We ran transition-state theory on HSE06-D3(BJ)//r2SCAN+rVV10 on the reaction [C4H8O]H* + Hf(NMe2)4 → [C4H8O]Hf(NMe2)3* + HNMe2 (Hf(NMe2)4 = tetrakis(dimethylamido)hafnium) at a full inhibitor layer of butanal (bound by butanal + H* → C4H9O*; 3.0 per nm²), less one molecule per cell, on hydroxylated monoclinic ZrO2(-111), with 4.5 bridging OH per nm² (1.33 nm² cell, gas at 10 Pa) (remark: not checked against measurements; an unconfirmed saddle; with estimated vibrations) and found that its log10 of the forward rate constant from the adsorbed state (s⁻¹) at 250 °C is 0.5.

We ran ωB97X-D3(BJ) on gaseous TiCl4(NCMe) (name: (acetonitrile)tetrachlorotitanium) and found that its Ti Hirshfeld charge is 0.39 e, its Hirshfeld net atomic charge on each chlorine is -0.15 e and its Hirshfeld charge on the acetonitrile ligand is 0.22 e.

When the reaction HfCp(NMe2)3 → C11H22HfN3* + H* (by C-H scission; HfCp(NMe2)3 = (cyclopentadienyl)tris(dimethylamido)hafnium) at a full inhibitor layer of isopropanol (bound by iPrOH → C3H7O* + ½ H2; 3.8 per nm²) on bare Ru(0001) (1.57 nm² cell) is calculated with optB88-vdW//r2SCAN+rVV10 (remark: not checked against measurements; the inhibitors move aside, over an unknown barrier), the ΔE_TS (vs. separated reactants) is 0.67 eV, the surface reaction barrier starting from the adsorbed state is 1.49 eV, the transition-state destabilization by the inhibitor (positive if raised), inhibited minus uninhibited surface at their respective best sites is 2.84 eV and the E(adsorbed products) − E(separated reactants) is 0.01 eV.

We ran r2SCAN+rVV10//rev-vdW-DF2 on the reaction Rh(Cp)* → Rh(cyclo[CCHCHCHCH])* + H* on Rh(211) (remark: the same calculation in rev-vdW-DF2 missed its lab check; the slab's lower magnetic state isn't used) and found that its barrier height from the adsorbed reactant to the transition state is 1.05 eV.

When N in place of O at the 180° domain wall on (010) in polar orthorhombic (Pca21) ZrO2 (with the tetragonal pattern reversed and the polar layers in register, which is locally Pbca, charge -1, defect at (0.25, 0.75, 0.25) of the non-polar parent's cell, 3-fold O site, one defect per 54 Å² of wall) is calculated with r2SCAN+rVV10, the minimum N bond length at the lowest-energy domain-wall site is 2.01 Å, the Q_B(N), lowest-energy site at the wall is -1.65 e, the smallest N bond length, lower-energy domain is 2.00 Å and the Q_B(N), lower-energy domain is -1.65 e.

We ran one-shot HSE06 on r2SCAN+rVV10 orbitals and geometries on a free-standing wurtzite (P6_3mc) GaN(10-10) slab with 6 cation layers (2×1 slab model with a 33 Å² cross section, 1 H2O added to each of its two faces) (remark: not checked against measurements; sensitive to the arrangement of H; the k-mesh can miss a band edge) and found that its electron affinity from the bulk CBM, averaged over both surfaces is 1.91 eV.

We ran scalar-relativistic r2SCAN on the S–Hf pair (neutral atoms, isolated) (for the lowest-energy unrestricted determinant found) and found that its expectation value of the S² operator with the atoms 2 Å apart is 0.55.

We ran PBE0-D3(BJ)//ωB97X-D3(BJ) on the gas-phase ion-pair formation e⁻ + BH2(OiPr) → BH(OiPr)⁺ + H⁻ + e⁻ (remark: not checked against measurements) and found that its thermochemical threshold at 0 K is 9.77 eV.

We ran ωB97M-V//PBE0-D3(BJ) on the gas-phase reaction MoBr3 → MoBr2 + Br (remark: not checked against measurements) and found that its reaction enthalpy at 298 K is 307.6 kJ/mol.

We ran HSE06 on layer-ordered wurtzite GaN with Sc on 16.7% of cation sites, all in every second (0001) cation layer (fully relaxed Ga40Sc8N48 supercell, single-domain) (remark: not checked against measurements) and found that its piezoelectric tensor component e33 is 1.05 C/m², its piezoelectric tensor component e31 is -0.43 C/m², its piezoelectric tensor component e15 is -0.29 C/m² and its effective piezoelectric stress coefficient e31,f of a clamped film is -0.79 C/m².

When an O atom (bonded to 1 Ga and 2 Zn; 2.93 Å from the defect) at interstitial H (charge -1; as H on metal; nearest metals Zn at 1.7 Å, Zn at 1.7 Å, In at 2.6 Å, Ga at 3.3 Å and Zn at 3.3 Å) in amorphous InGaZnO4 is calculated with LAK on r2SCAN geometries (remark: such values missed their lab check; a learned potential made the glass; usually not the lowest form at this charge), the C_Q(¹⁷O) is 4.33 MHz.

When a nickel substitutional on aluminum in 2H-AlN (net spin moment: 2 μB for charge +1, 3 μB for charge 0) is calculated with r2SCAN (remark: such barriers missed their lab check, and real ones can be far lower), the ΔE_b for hole capture, q = 0 (classical, from potential energy curves along the configuration coordinate) is 0.07 eV.

When the reaction Si-F + HCl → Si-Cl + HF of one molecule with one Si-F bond in FSG dielectric (SiOF) with [F] = 7 at.% (Si36F8O68) (avg. over 3 typical bond sites) is calculated with r2SCAN on r2SCAN+rVV10 geometries (remark: the same calculation in r2SCAN+rVV10 missed its lab check on reaction energies; the glass is a bond-switching model), the ΔE_rxn (vs. free molecule + empty glass, by-product removed to the gas phase, negative = favourable) is 0.76 eV.

We ran rev-vdW-DF2 on r2SCAN+rVV10 geometries on one Rh atom on defect-free freestanding single-layer InSe (remark: not checked against measurements) and found that its barrier to cross the sheet from its most stable binding site is 1.75 eV.

We ran PBEsol on HSE06 geometries on the model's 3 O atoms bonded to one Al, one Ga and one In in the amorphous InGaZnO4 in a stack of non-crystalline Al2O3 layer over a non-crystalline InGaZnO4 underlayer (remark: atoms' shifts narrowly missed their lab check; one small model of the interface) and found that its ⟨ΔE_B⟩ of O 1s (initial state, zero at the mean line inside the amorphous InGaZnO4) is -0.52 eV, its lowest value of the initial-state O 1s core-level shift (CLS) with the mean line inside the a-InGaZnO4 layer taken as zero is -0.62 eV and its O 1s ΔBE_max (initial state, vs. a-InGaZnO4 interior mean) is -0.46 eV.

We ran transition-state theory on rev-vdW-DF2//r2SCAN+rVV10 on the reaction Hf(NEtMe)4 → C12H31HfN4* + H* (by C-H scission; Hf(NEtMe)4 = tetrakis(ethylmethylamido)hafnium) at a full inhibitor layer of acetic acid (bound by AcOH → C2H3O2* + ½ H2; 7.4 per nm²) on W(110) (clean surface) (supercell area 1.48 nm², p_gas = 10 Pa) (remark: not checked against measurements; from a constrained structure, not a true saddle; the inhibitors move aside, over an unknown barrier; with estimated vibrations) and found that its Arrhenius activation energy E_a with the adsorbed state as initial state, T = 250 °C is 3.81 eV, its log10 of the forward rate constant from the adsorbed state (s⁻¹) at 250 °C is -27.3 and its lg of the reactive collision probability at the surface at 250 °C is -43.3.